monoclinic HfO₂, (In_Hf–Liᵢ) defect complex, charge -1, spin 1/2, about C1 symmetry, nucleus: Hf with 7 O at 2.07 to 2.24 Å and 1 Li at 2.53 Å, with the most spin; PBEsol on HSE06 geometries (remark: hardly checked against measurements for such a metal; this charge is never the stable one; the orbital term is left out, and may be large; the isotropic part lacks core polarization); isotropic ¹⁷⁷Hf hyperfine coupling a: -7.97 MHz; axial ¹⁷⁷Hf hyperfine coupling b (A∥ = a + 2b): 6.71 MHz